Calculated properties

1. Ag₄Au₂TaNbSe₄S₄ (Pmm2): DFT-HSE06 (remark: doubtful: it includes the strain energy of another functional's geometry) energy of mixing from Ag4Au2TaNbS8 and Ag4Au2TaNbSe8 in the P-4m2 structure -2.274 meV/atom